Calculated properties

- Si(110):H, one H on each top Si atom, after substituting I for 9.6 H per nm², removal of one surface atom as SiI(g), surface unit cell of 1.25 nm²: rev-vdW-DF2//r2SCAN+rVV10 (remark: not checked against measurements; a rebuilt layer, which a real surface needn't reach; an upper bound) E_removal (easiest site found, any ligands from the surface) 4.35 eV
- (2×1) Ge(100) with H on every dimer atom, one each, after 6.3 nm⁻² of the H is displaced by Cl, removal of one surface atom as GeCl(g), surface unit cell of 1.28 nm²: r2SCAN+rVV10 (remark: not checked against measurements; an upper bound) E_removal (easiest site found, any ligands from the surface) 4.74 eV